Compound & Symmetry & System & Theory & Remark & Result \\
\hline
bare AlN(11$\bar{2}$0) surface & - & reaction Mg(C5H5)2(g) → MgC5H5* + C5H5* (dissociative adsorption; MgC5H5 goes to the N atom and C5H5 to the Al atom) at two top atoms that surface each other across a trough (bare Al and bare N), 1.07 nm² supercell & ωB97M-V//r2SCAN+rVV10 & not checked against measurements; crowded by its periodic images & energy of adsorption before reaction, with negative values for bound states -2.03 eV \\
orthorhombic TiSi$_2$ & No. 70 & aluminum diffusion by exchange with a vacancy, on the Si sublattice, in a pair with one Si vacancy, cell setting with a < b < c & r2SCAN & this method missed its lab check & activation energy of diffusion at a fixed vacancy concentration 0.72 eV \\
(22$\bar{4}$1)[1$\bar{1}$00] symmetric tilt grain boundary in hcp Hf & - & - & RPBE & the same calculation in r2SCAN missed its lab check; may depend on the cell's size & E$_{GB}$ 0.681 J/m² \\
a-Al$_2$O$_3$ with a surface OH coverage of 7.2 per nm² & - & reaction AlMe2(OiPr) → AlC5H13O(H)* (in which the surface's O-H bond parts, with what it took from the surface in brackets; AlMe2(OiPr) = isopropoxodimethylaluminium), surface cell area 1.11 nm² & r2SCAN+rVV10 & one patch of a glass that a learned potential made; the slab has a lower form & length of the O-H bond created by the reaction, measured in the product 1.09 Å \\
free-standing Hf$_{0.5}$Zr$_{0.5}$O$_2$ slab (parent phase: polar orthorhombic Pca21, orientation: (111), cation layers: 5) & - & polar axis along c, alternating Hf and Zr planes, 1 NH$_3$ adsorbed per 45 Å² surface cell on each side & PBEsol on r2SCAN+rVV10 geometries & not checked against measurements & E$_{rel}$ of the parent crystal (reference: bulk monoclinic P21/c) 55.2 meV per cation \\
O(2×2)/Ru(0001) surface with hcp-site O at 1/4 ML coverage & - & surface Ru atom (bonded to 2 H, O and 9 Ru; 1.1 Å below the adsorbate-free surface's top heavy atom) beside reacted SiH4 (split into SiH2 (on Ru) and 2 × H (on Ru)), adsorbed at a surface density of 0.99 × 10¹⁴ per cm² & r2SCAN on r2SCAN+rVV10 geometries & other products may be lower & ground-state partial charge on Ru from Bader analysis 0.33 e; Ru Bader charge (core-hole state, incl. hole charge) 0.01 e \\
monoclinic HfO2 & P21/c & Nb on Hf's site, net spin 0 μB at charge +1 and 1 μB at charge 0 & r2SCAN & the host also self-traps holes; such energies were too low in their lab check & vertical optical emission energy, defect to valence band, charge 0 before capture 2.30 eV; vertical hole photoionization energy of the defect in charge state +1 3.98 eV \\
one hydrogen atom at an oxygen vacancy site in a-InGaZnO$_4$ (cooling rate of 270 K/ps) & - & mean over 4 sites with 1 In + 1 Ga + 2 Zn around the site & HSE06 & a learned potential made the glass; not checked against measurements & reaction energy per H atom for vacancy filling by H$_2$ gas (negative if favourable), vacancy charge 0 empty and +1 filled, E$_F$ at the conduction band minimum -0.53 eV; reaction energy per H atom for vacancy filling by H$_2$ gas (negative if favourable), vacancy charge +2 empty and +1 filled, E$_F$ at the conduction band minimum -0.78 eV \\
Mo(NMe2)4 adsorbed on Si(100)-(2×1), with one H on each dimer atom & - & adsorbed as the whole molecule, 0.85 per square nanometre & rev-vdW-DF2//r2SCAN+rVV10 & not checked against measurements; the gap nearly closes, so it's sensitive to the cell and method & adsorption energy (negative if bound) -0.70 eV \\
amorphous phase of In-Ga-Zn-O with 10:1:1 cation stoichiometry & - & 11 O atoms (those within 4 Å of the defect) at an O vacancy (charge 0; the missing O was bonded to 3 In; nearest metals In at 1.5 Å, In at 1.9 Å, In at 2.6 Å, In at 3.0 Å and In at 3.5 Å) & r2SCAN & not checked against measurements; a learned potential made the glass & average defect-induced change in the initial-state O 1s binding energy of the same atoms 0.09 eV \\
trigonal In$_3$Ni$_2$ & No. 164 & - & r2SCAN + spin-orbit coupling & not checked against measurements & squared Drude plasma frequency (ħω_p)² along a 30.4 eV²; square of the intraband plasma energy along the c axis 18.4 eV² \\
amorphous SiO2 with 4.1 OH per nm² & - & reaction [C2H2N3]* + HfCl4 → Cl* + [C2H2N3]HfCl3 at a full inhibitor layer of 1,2,4-triazole (bound by triazole + OH* → C2H2N3* + H2O; 3.4 per nm²), 1.45 nm² cell, gas at 10 Pa & transition-state theory on HSE06-D3(BJ)//r2SCAN+rVV10 & not checked against measurements; an unconfirmed saddle; one patch of a glass that a learned potential made; the slab has a lower form; with estimated vibrations & log10 of the site-normalized net reaction rate in s⁻¹ at 150 °C, with competing channels neglected -8.8; log10 of the site-normalized net reaction rate in s⁻¹ at 250 °C, with competing channels neglected -4.6; log10 of the site-normalized net reaction rate in s⁻¹ at 350 °C, with competing channels neglected -3.1 \\
gaseous MoCpF2⁺ & - & triplet, cation of: (cyclopentadienyl)difluoromolybdenum & r2SCAN-D4//ωB97X-D3(BJ) & the singlet is spin-contaminated, so the true gap may differ much; a ground state's spin is unsure & relative electronic energy of the singlet (triplet = 0) 0.21 eV \\
wurtzite AlN in which Hf replaces 4.17% of the cations and C replaces 4.17% of the anions & - & cell relaxed to zero stress, single Al$_{46}$Hf$_2$C$_2$N$_{46}$ SQS, all units switched together via the layered hexagonal phase & LDA & not checked against measurements & polarization switching barrier 172.0 meV per formula unit; ΔE between final and initial polarization states, E$_{final}$ − E$_{initial}$, with dopants kept on their original sites 6.8 meV per formula unit; P$_s$ = ΔP/2 along the c axis 130.4 μC cm⁻² \\
aqueous conversion of [Pb(C2H3O2)(H2O)3]⁺ (roughly square pyramidal, singlet, ligand bound by 2 carboxyl O) to [Pb(C2H3O2)(H2O)4]⁺ (square pyramidal, singlet, ligand bound by 1 carboxyl O) & - & balanced by liquid water; ligand, in any protonation state: acetate & r2SCAN-D4/SMD//B3LYP-D4 with no outer waters & not checked against measurements & standard Gibbs energy change (ΔG°, 25 °C) 11.7 kJ/mol \\
the third transition state in the aqueous cleavage of the Si-O bond of Si(OH)3-OSi(OH)3 (a cluster model of SiO2) by H2O2 (keeping its O-O bond) & - & 3 further explicit waters, etchant at 1 mol/L, associative path; at this point: Si-O breaks & B3LYP-D4/C-PCM & - & Si–O(leaving group) distance 2.263 Å; magnitude of the imaginary frequency ν‡ 133 1/cm \\
Mo substituting for Ni at the Σ5 (310)[001] symmetric tilt grain boundary in CsCl-type NiAl & - & substituting on the most compressed Ni site, one solute atom per 0.78 nm² & r2SCAN & not checked against measurements & bulk-to-segregation-site energy difference for the solute, substitutional in bulk NiAl as reference (negative = exothermic segregation) -0.18 eV \\
gaseous IrH2F⁺ & - & doublet, cation of: fluorodihydridoiridium & ωB97X-D3(BJ) & - & Hirshfeld atomic charge of Ir 0.84 e; Hirshfeld atomic charge of each H 0.10 e; Hirshfeld atomic charge of F -0.05 e; spin population (Hirshfeld) of the iridium atom 0.85; spin population (Hirshfeld) of each hydrogen atom 0.00; spin population (Hirshfeld) of the fluorine atom 0.16 \\
amorphous phase of Si$_3$N$_4$ & - & reaction Si-N + H2S → Si-SH + H-N of one molecule with one Si-N bond, at one 1.82 Å bond picked for a low transition state, with the attacked Si bonded to 4 N, and the leaving N to 3 Si at angles of 90° and 134° to the bond, before the molecule comes & r2SCAN+rVV10 & a learned potential made the glass & Bader charge on the attacked Si atom 3.05 e; Bader charge of the leaving nitrogen -2.28 e \\
cubic C & No. 227 & substitutional As on the C site at the (111) intrinsic stacking fault, charge state +1, relative to its bulk site & HSE06 on r2SCAN geometries (VASP) & not checked against measurements & E$_{site}$ at d = 0.3 Å from the fault center (hexagonal layer) -0.428 eV; E$_{site}$ at d = 1.8 Å from the fault center (hexagonal layer) -0.256 eV \\
TiN(111) with a mixed O/OH termination (O:OH = 2:1) filling all sites of the next N layer & - & C atom (in C5H14AlO; bonded to H, O and 2 C) of reacted AlMe2(OiPr) (turned into C5H14AlO (with H from the slab, on O)), adsorbed at a surface density of 1.08 × 10¹⁴ per cm² & r2SCAN ΔSCF on r2SCAN+rVV10 geometries & its lab check passed, but had no case like this; an idealized termination; other products may be lower; the hole is probably overscreened in this small cell & C 1s XPS peak position on a Fermi-referenced binding-energy scale calibrated with one measured line 288.00 eV \\
an extra Al atom in amorphous SiOₓ with x = 1.75 & - & charge 0, mean over cells' lowest sites & r2SCAN & not checked against measurements; the glass is a bond-switching model & solution energy with bulk aluminum as the reference state 2.05 eV; E$_{sol}$ (ref. free Al atom) -1.54 eV \\
gas-phase reaction SnF4(OMe2) → SnF4 + Me2O & - & - & ωB97M-V//PBE0-D3(BJ) & not checked against measurements & bond dissociation enthalpy at 298 K 88.1 kJ/mol; reaction Gibbs free energy at 298 K and 1 bar 44 kJ/mol; reaction Gibbs free energy at 500 K and 1 bar 13 kJ/mol; reaction Gibbs free energy at 700 K and 1 bar -18 kJ/mol \\
cubic ScAl$_3$ & No. 221 & interstitial boron atom (B$_{\mathrm{i}}$), most favorable position, B surrounded by 4 Al and 2 Sc atoms & r2SCAN & rough, from a coarse k-mesh & Ω$_{rel}$ 12.8 Å³ \\
Y3In5 & Cmcm & r2SCAN structure, axes b < a < c & r2SCAN + spin-orbit coupling & - & average Fermi velocity 4.87 ×10⁵ m/s \\
HfO$_2$ (polar orthorhombic, No. 29) doped with Sc and Nb on 6.25% and 6.25% of the cation sites respectively & - & cell and ions relaxed to zero stress, single Hf$_{28}$Sc$_2$Nb$_2$O$_{64}$ SQS cell, single-domain state, 1 along the long axis, 3 along P measured from the fluorite phase & HSE06 & not checked against measurements & 33 component of the piezoelectric strain tensor d -1.5 pm/V; 31 component of the piezoelectric strain tensor d -5.1 pm/V; 32 component of the piezoelectric strain tensor d -1.5 pm/V; 15 component of the piezoelectric strain tensor d -4.2 pm/V; 24 component of the piezoelectric strain tensor d 5.9 pm/V; film piezoelectric modulus d33,f under substrate clamping, along c -3.24 pm/V \\
ZnO & - & arsenic atom occupying a zinc lattice site (AsZn), charge +2, spin 1/2, about C3v symmetry, nucleus: Zn with 4 O at 1.93 to 2.09 Å, 3.33 Å from the atom with the most spin, mean of 6 alike & HSE06 & this charge is never the stable one; the isotropic part lacks core polarization & principal component of A(⁶⁷Zn) with the smallest absolute value 5.71 MHz; intermediate-magnitude principal value of the ⁶⁷Zn hyperfine tensor 6.04 MHz; zinc-67 hyperfine interaction along the principal axis of strongest coupling 7.81 MHz \\
polar orthorhombic (Pca21) HfO2 with Tb on 12.5% of the cation sites and compensating vacancies on 3.12% of the O sites & - & stress-free, one quasi-random Hf28Tb4O62 cell & r2SCAN & not checked against measurements & ⟨ε$_∞$⟩ 4.59 \\
Σ9 (111)/(-1-15)[1-10] asymmetric tilt grain boundary in rock-salt HfN & - & - & r2SCAN & a lower structure may exist & r$_{void}$,max (void center to nearest nucleus) 2.16 Å \\
clean Si(001)-(2×1) with the top three layers replaced by Ge & - & reaction Ge2H6(g) → GeH3* + GeH3* (dissociative adsorption; the two halves go to facing atoms of two dimer rows) at whichever two nearby dimer atoms give the lowest path (bare Ge and bare Ge), 2.36 nm² supercell & transition-state theory on r2SCAN+rVV10 & this method missed its lab check on barriers & common logarithm of the rate constant in s⁻¹ for the adsorbed reactant to cross the barrier at 800 °C 8.9; common logarithm of the rate constant in s⁻¹ for the adsorbed reactant to cross the barrier at 1000 °C 9.4 \\
a regular Si-Si bond with added H near the interface of SiO2 on Si(001) & - & 0.2 Å into the amorphous SiO2 from interface 2 & HISS & one site in one model; the passivant doesn't stay bonded at the defect; not checked against measurements & energy gained on binding a free hydrogen atom when the Fermi level lies at the conduction band minimum of silicon 1.39 eV \\
V_O defect in the interface region of Al$_2$O$_3$ on GaN(0001) & - & amorphous Al$_2$O$_3$ on GaN(0001) (Ga face), interface no. 1, 3.1 Å from the interface into the Al$_2$O$_3$, site with 3 Al nearest neighbours & r2SCAN & one site in one model; a metastable level in HSE06; not converged with the cell's size; a lower structure may be missing; the same calculation in HSE06 missed its lab check & +2/+1 CTL relative to the GaN VBM 2.30 eV \\